Calculated properties

At the DFT (LDA) level, the (100) face of CuAsSe2 in Pna21, no. 33 (7.6 Å slab) shows a computed band gap Eg of 0.53 eV.
At the DFT (r2SCAN) level, Sr2As in I4/mmm, no. 139 shows a lattice parameter a of 4.843 Å and a unit-cell edge length c of 16.86 Å.
According to DFT-PBEsol, Rh2CoAl in Fm-3m, no. 225 has an average volume per atom of 12.8 Å^3/atom.
According to DFT (LDA), Mo2Si3C5 in Imm2, no. 44 has a density of states within about 0.2 eV of the Fermi energy of 0.407 states/eV per atom.
According to DFT (r2SCAN), Pt substituting for Co (next to 7 Co, 6 Ge and 1 Ni) in Co5Ni2Ge4 in P3m1 (1 in 15) has a substitution energy of -0.32 eV.
At the DFT-PBEsol level, Ca2Mg3Pd in R-3m shows a ΔHf of -0.28 eV per atom.
According to DFT (r2SCAN), Pb replacing In in InGaNAs in P3m1, no. 156 (substitution level 1/9) has a substitution energy of 1.33 eV.
At the hybrid DFT (HSE06) level, the (101) face of MnCo5 in P4/mmm, no. 123 (11.9 Å slab) (remark: doubtful) shows a net magnetic moment μ of 2.20 μB per atom.
At the r2SCAN+rVV10 level, Ag substituting for Sn in CaSn2Br6 in C2/m (1 in 6) shows a computed widest band gap in the vicinity of the Fermi level of 2.463 eV and a computed energy gap between occupied and unoccupied states of 0.000 eV.
At the DFT (LDA) level, the neutral La vacancy (next to 2 Po and 4 Te) in La4PoTe3 in Pm-3m, no. 221 (32-atom cell, μi = μi(pure element)) (remark: doubtful) shows an E_form of 1.58 eV.
At the hybrid DFT (HSE06) level, the (100) face of Ru3PtNi2 in Pmma, no. 51 (5.6 Å slab) (remark: doubtful: it includes the strain energy of another functional's geometry) shows a γ_surf of 2.68 J/m².
At the hybrid DFT (HSE06) level, the (110) face of rutile ruthenia (12.6 Å slab) shows a density of states within about 0.2 eV of the Fermi energy of 0.412 states/eV per atom.
According to PET-OMAD-S (machine-learned potential), neutral interstitial Cu in AuCu5Sn4 in P1, no. 1 (30-atom cell, μi = μi(pure element)) has an E_form of -0.16 eV.
At the DFT (r2SCAN) level, Ga replacing Zn (site 2 of 4) in Cd3HgZn4Te8 in R3m, no. 160 (substitution level 1/12) shows a substitution energy of 1.13 eV.
According to DFT (LDA), the (10-10) face of Mg3TiRh4 in R-3m, no. 166 (6.3 Å slab) has a workfunction of 3.94 eV.
At the DFT-PBEsol level, the (110) surface of CaNiIn4 in Cmcm (4.2 Å film) shows a workfunction of 3.91 eV.
According to DFT-PBEsol, neutral Ru on the In site (14-fold site) in YRuIn3 in Pm-3m, no. 221 (30-atom cell, μi = μi(pure element)) (remark: doubtful) has an E_form of 1.57 eV.
According to PET-MAD-S 1.6 (machine-learned potential), CaHOAt in C2/m, no. 12 has an average volume per atom of 22.7 Å^3/atom.
According to hybrid DFT (HSE06), the (11-20) face of CoNi5 in P-6m2, no. 187 (3.7 Å slab) (remark: doubtful: the run may have ended in a false, metastable or unconverged electronic or spin state) has a density of states within about 0.2 eV of the Fermi energy of 0.232 states/eV per atom, a spin polarisation near the Fermi level of 12.06 % and a largest local spin magnetic moment μ_spin of 2.248 μ_B.
According to PET-MAD-S 1.6 (machine-learned potential), Al5As3Sb2 in Imm2, no. 44 has an elastic-constant Debye temperature TD of 333.3 K.
At the PET-OMat-S+D3(BJ) (machine-learned potential) level, Ge replacing In (6-fold site) in inverse spinel magnesium indate in Imma, no. 74 (substitution level 1/8) shows a substitution energy of 0.40 eV.
At the DFT (LDA) level, Cd replacing Ga (site 3 of 4) in Ga4AlPSb4 in R3m, no. 160 (substitution level 1/12) (remark: doubtful: it includes the strain energy of another functional's geometry) shows a substitution energy of 0.70 eV.
According to rVV10, neutral interstitial I in Ca2PbI6 in P-31m, no. 162 (27-atom cell, μi = μi(pure element)) (remark: doubtful) has an E_form of 1.31 eV.
According to hybrid DFT (HSE06), the neutral Te vacancy (site 1 of 2) in Sc5Te2 in Cmcm, no. 63 (supercell size: 28 atoms) has a density of states within about 0.4 eV of the Fermi energy of 0.750 states/eV per atom.